Calculated properties

1. amorphous SiO2 with 4.1 OH per nm², reaction O-H* + Hf(NO3)4 → O-Hf(NO3)3* + HNO3 at a full inhibitor layer of (dimethylamino)trimethylsilane (bound by SiMe3(NMe2) + H* → SiC3H9* + C2H7N; 2.8 per nm²), less one molecule per cell,, 1.45 nm² cell, gas at 10 Pa: transition-state theory on HSE06-D3(BJ)//r²SCAN+rVV10 (remark: not checked against measurements; one patch of a glass that a learned potential made; the slab has a lower form; with estimated vibrations) log10 of the net rate per site in s⁻¹ at 150 °C, ignoring competing reactions 0.5, log10 of the net rate per site in s⁻¹ at 250 °C, ignoring competing reactions 0.8, log10 of the net rate per site in s⁻¹ at 350 °C, ignoring competing reactions 0.5